DFT results

| Formula | Symmetry | Case | Method | Remark | Result |
|---|---|---|---|---|---|
| a-Al2O3-coated a-In3GaZn2O8 | - | Al atom (bonded to 4 O at 1.72 to 1.87 Å; 2.0 Å from the defect's centre; 0.8 Å into the amorphous Al2O3 from the interface) at an O vacancy (charge +2; 0.6 Å into the amorphous In3GaZn2O8 from the interface) in a stack | HSE06 ΔSCF | atoms' shifts narrowly missed their lab check; one small model of the interface; includes a wider rearrangement of the stack; atoms move off their sites; the frozen core made Al's shifts 12% off in test molecules | Al 2p BE shift (reference: mean peak position inside the amorphous Al2O3, defect absent) 1.18 eV |
| a-Al2O3-coated a-InGaZn4O7 | - | Al atom (bonded to 4 O at 1.82 to 2.09 Å and 1 Zn at 2.77 Å; 1.9 Å from the defect's centre; 0.1 Å into the amorphous InGaZn4O7 from the interface) at an O vacancy (charge 0; 0.1 Å into the amorphous Al2O3 from the interface) in a stack | HSE06 ΔSCF | atoms' shifts narrowly missed their lab check; one small model of the interface; includes a wider rearrangement of the stack; the frozen core made Al's shifts 12% off in test molecules | Al 2p binding energy shift with respect to the same atom without the defect -0.50 eV |
| Al2O3/Al0.25Ga0.75N(0001) | - | Al atom (bonded to 4 O at 1.77 to 1.88 Å; 2.0 Å from the defect's centre; 2.8 Å into the amorphous Al2O3 from the interface at the Ga face (0001) of Al0.25Ga0.75N) at an O vacancy (charge +1; spin moment 1 μB; 3.0 Å into the amorphous Al2O3 from the interface at the Ga face (0001) of Al0.25Ga0.75N) in a stack | r²SCAN ΔSCF on HSE06 geometries | atoms' shifts narrowly missed their lab check; one small model of the interface; the glass has partly ordered; the mean of any spin-split line; the frozen core made Al's shifts 12% off in test molecules | Al 2p binding energy shift with respect to the same atom without the defect 0.08 eV |
| a-Al2O3-coated a-InGa3Zn2O8 | - | Al atom (bonded to 4 O at 1.81 to 1.93 Å and 1 N at 1.84 Å; bonded to the added N; 3.4 Å into the amorphous Al2O3 from the interface) at an O vacancy with added N (charge 0; spin moment 1 μB; 5.2 Å into the amorphous Al2O3 from the interface) in a stack | r²SCAN ΔSCF on HSE06 geometries | atoms' shifts narrowly missed their lab check; one small model of the interface; the mean of any spin-split line; includes a wider rearrangement of the stack; the frozen core made Al's shifts 12% off in test molecules | Al 2p binding energy shift with respect to the same atom without the defect -0.85 eV |
| α-Al2O3 | #167 | nitrogen atom occupying an oxygen lattice site neighboring a silicon atom occupying an aluminum lattice site, charge -2, atom: Al with 5 O at 1.77 to 2.13 Å and 1 N at 1.91 Å, 1.9 Å from the defect | HSE06 ΔSCF on r²SCAN geometries | such values missed their lab check, which had only other elements | Al 2p BE shift vs. pristine crystal -1.38 eV |
| rhombohedral LaAlO3 | - | silicon atom occupying an aluminum lattice site neighboring an oxygen monovacancy, charge +1, atom: Al with 5 O at 1.84 to 1.88 Å, 2.0 Å from the defect | r²SCAN ΔSCF | such values missed their lab check, which had only other elements | Al 2p BE shift vs. pristine crystal -0.16 eV; initial-state contribution to the Al 2p core-level shift relative to the perfect crystal 0.19 eV; ΔE_B(Al 2p) due to final-state effects (vs. the pristine host) -0.35 eV |
| aluminum nitride AlN | - | carbon atom occupying a nitrogen lattice site neighboring a carbon atom occupying a nitrogen lattice site, charge 0, atom: Al with 2 N at 1.85 Å and 2 C at 1.94 to 1.97 Å, 1.9 Å from the defect | PBEsol ΔSCF on r²SCAN geometries | such values missed their lab check, which had only other elements | Al 2p BE shift vs. pristine crystal -0.55 eV |
| Al2O3 on Ge(001) | - | Al atom (bonded to 4 O at 1.87 to 2.08 Å; 1.7 Å from the defect's centre; 5.1 Å into the amorphous Al2O3 from the interface) at an O vacancy (charge 0; 3.5 Å into the amorphous Al2O3 from the interface) in a stack | HSE06 ΔSCF | atoms' shifts narrowly missed their lab check; one small model of the interface; the frozen core made Al's shifts 12% off in test molecules | Al 2p binding energy shift with respect to the same atom without the defect -0.50 eV |
| epitaxial Al0.25Ga0.75N constrained to the in-plane lattice of its GaN(0001) substrate | - | Al atom (bonded to 4 N at 1.84 to 2.21 Å; 2.7 Å from the defect's centre; 3.4 Å into the Al0.25Ga0.75N from the interface at the Ga face (0001) of GaN) at an N vacancy (charge +3; 6.1 Å into the Al0.25Ga0.75N from the interface at the Ga face (0001) of GaN) in a stack | PBEsol ΔSCF on HSE06 geometries | atoms' shifts narrowly missed their lab check; one small model of the interface; the alloy is an ordered stand-in; the frozen core made Al's shifts 12% off in test molecules | Al 2p binding energy shift with respect to the same atom without the defect 1.42 eV; Al 2p initial-state shift referenced to the same atom without the defect 1.44 eV; final-state component of the Al 2p CLS vs. the same atom in the defect-free cell -0.02 eV |
| amorphous Al2O3 on amorphous SiO2 | - | Al atom (bonded to 4 O at 1.71 to 1.86 Å; 2.8 Å from the defect's centre; 0.7 Å into the amorphous Al2O3 from the interface) at an O vacancy (charge +2; 0.5 Å into the amorphous Al2O3 from the interface) in a stack | r²SCAN ΔSCF on HSE06 geometries | atoms' shifts narrowly missed their lab check; one small model of the interface; includes a wider rearrangement of the stack; the frozen core made Al's shifts 12% off in test molecules | Al 2p binding energy shift with respect to the same atom without the defect 1.27 eV |
| amorphous HfO2 between Ti3AlC(001) electrodes | - | Al atom (bonded to 1 O at 1.85 Å and 6 Ti at 2.73 to 2.85 Å; bonded to the added O; 0.3 Å into the electrode from the electrode's outer plane) at interstitial O (1.2 Å outside the electrode's outer plane) in a stack | r²SCAN ΔSCF | atoms' shifts narrowly missed their lab check; one small model of the interface; includes a wider rearrangement of the stack; the stack's own moments are left out; the frozen core made Al's shifts 12% off in test molecules | Al 2p XPS chemical shift from the mean line of the electrode interior in the defect-free stack 0.09 eV |
| 4H-SiC(0001)/Al2O3 interface structure | - | Al atom (bonded to 5 O at 1.86 to 2.02 Å; 2.9 Å from the defect's centre; 4.3 Å into the amorphous Al2O3 from the interface at the C face (000-1) of 4H-SiC) at an O vacancy (charge +2; 5.3 Å into the amorphous Al2O3 from the interface at the C face (000-1) of 4H-SiC) in a stack | PBEsol ΔSCF on HSE06 geometries | atoms' shifts narrowly missed their lab check; one small model of the interface; includes a wider rearrangement of the stack; the frozen core made Al's shifts 12% off in test molecules | Al 2p BE shift (reference: mean peak position inside the amorphous Al2O3, defect absent) 1.78 eV; Al 2p ΔBE (initial-state part, ref. mean BE inside a-Al2O3 without the defect) 1.96 eV; final-state contribution to the Al 2p core-level shift relative to the mean line inside defect-free amorphous Al2O3 -0.18 eV |
| a-HfO2-coated a-Al2O3 | - | Al atom (bonded to 3 O at 1.76 to 1.80 Å and 1 Al at 2.72 Å; 1.6 Å from the defect's centre; 3.1 Å into the amorphous Al2O3 from the interface) at an O vacancy (charge 0; 3.1 Å into the amorphous Al2O3 from the interface) in a stack | r²SCAN ΔSCF on HSE06 geometries | atoms' shifts narrowly missed their lab check; one small model of the interface; the frozen core made Al's shifts 12% off in test molecules | Al 2p BE shift (reference: mean peak position inside the amorphous Al2O3, defect absent) -0.62 eV |
| hafnium zirconium oxide HfZrO4 | #7 | aluminum atom occupying a hafnium lattice site neighboring a strontium atom occupying a hafnium lattice site, polar orthorhombic phase, Hf and Zr in alternate (001) planes, charge -3, atom: Al with 5 O at 1.82 to 2.18 Å, part of the defect | r²SCAN ΔSCF | such values missed their lab check, which had only other elements | Al 2p binding energy minus that of aluminum substituting for hafnium in charge state -1 -0.48 eV; Al 2p BE shift due to initial-state effects, relative to the Al-on-Hf defect at q = -1 -0.52 eV; core-hole screening contribution to the Al 2p binding-energy shift with respect to substitutional Al_Hf with charge -1 0.04 eV |
| amorphous-Al2O3/β-Ga2O3(-201) stack | - | Al atom (bonded to 5 O at 1.80 to 1.90 Å; 3.4 Å from the defect's centre; 4.0 Å into the amorphous Al2O3 from the interface) at an O vacancy (charge 0; 1.9 Å into the amorphous Al2O3 from the interface) in a stack | HSE06 ΔSCF | atoms' shifts narrowly missed their lab check; one small model of the interface; the glass has partly ordered; the frozen core made Al's shifts 12% off in test molecules | Al 2p binding energy shift with respect to the same atom without the defect -0.11 eV |
| diamond (C) | - | substitutional aluminum neighboring substitutional germanium, charge +1, atom: Al with 9 C at 1.77 to 2.18 Å and 1 Ge at 2.25 Å, part of the defect | PBEsol ΔSCF on r²SCAN geometries | such values missed their lab check, which had only other elements; one k-point can split like atoms by about 0.3 eV | Al 2p binding energy minus that of aluminum substituting for carbon in charge state -1 4.90 eV |
| ZrSiO4 | #141 | aluminum atom occupying a silicon lattice site neighboring a hydrogen interstitial defect, charge 0, atom: Al with 4 O at 1.70 to 1.80 Å, part of the defect | PBEsol ΔSCF on r²SCAN geometries | such values missed their lab check, which had only other elements | Al 2p binding energy minus that of aluminum substituting for silicon in charge state -1 0.75 eV |
| amorphous Al2O3 on amorphous InGaZnO4 | - | Al atom (bonded to 4 O at 1.69 to 1.82 Å; 2.8 Å from the defect's centre; 4.0 Å into the amorphous Al2O3 from the interface) at an O vacancy with added N (charge +4; spin moment 1 μB; 1.5 Å into the amorphous Al2O3 from the interface) in a stack | HSE06 ΔSCF | atoms' shifts narrowly missed their lab check; one small model of the interface; the mean of any spin-split line; includes a wider rearrangement of the stack; an unsure alignment; atoms move off their sites; the frozen core made Al's shifts 12% off in test molecules | Al 2p binding energy shift with respect to the same atom without the defect 1.05 eV |
| zinc selenide ZnSe | - | aluminum atom occupying a zinc lattice site neighboring an indium atom occupying a zinc lattice site, charge 0, atom: Al with 4 Se at 2.45 to 2.58 Å and 1 In at 2.76 Å, part of the defect | r²SCAN ΔSCF | such values missed their lab check, which had only other elements | Al 2p binding energy minus that of aluminum substituting for zinc in charge state +1 -0.81 eV; Al 2p BE shift due to initial-state effects, relative to the Al-on-Zn defect at q = +1 -0.56 eV; core-hole screening contribution to the Al 2p binding-energy shift with respect to substitutional Al_Zn with charge +1 -0.25 eV |
| aluminum arsenide AlAs | - | carbon atom occupying an arsenic lattice site neighboring an arsenic monovacancy, charge +2, atom: Al with 1 C at 1.95 Å and 2 As at 2.46 Å, 1.9 Å from the defect | PBEsol ΔSCF on r²SCAN geometries | such values missed their lab check, which had only other elements; one k-point can split like atoms by about 0.3 eV | Al 2p BE shift vs. pristine crystal 1.01 eV |
| cubic Y2O3 | - | aluminum atom occupying an yttrium lattice site neighboring an yttrium monovacancy, charge -3, on the Y site with 6 O at 2.28 Å and the Y site with 6 O at 2.25 to 2.33 Å, atom: Al with 4 O at 1.77 to 1.87 Å, part of the defect | r²SCAN ΔSCF | such values missed their lab check, which had only other elements | Al 2p binding energy minus that of aluminum substituting for yttrium in charge state 0 -1.14 eV; Al 2p BE shift due to initial-state effects, relative to the Al-on-Y defect at q = 0 -1.17 eV; core-hole screening contribution to the Al 2p binding-energy shift with respect to substitutional Al_Y with charge 0 0.03 eV |
| Al2O3 on GaN(0001) | - | Al atom (bonded to 5 O at 1.81 to 1.92 Å; 2.3 Å from the defect's centre; 4.4 Å into the amorphous Al2O3 from the interface at the Ga face (0001) of GaN) at interstitial H (charge +1; 5.3 Å into the amorphous Al2O3 from the interface at the N face (000-1) of GaN) in a stack | HSE06 ΔSCF | atoms' shifts narrowly missed their lab check; one small model of the interface; the glass has partly ordered; includes a wider rearrangement of the stack; the frozen core made Al's shifts 12% off in test molecules | Al 2p BE shift (reference: mean peak position inside the amorphous Al2O3, defect absent) -0.04 eV |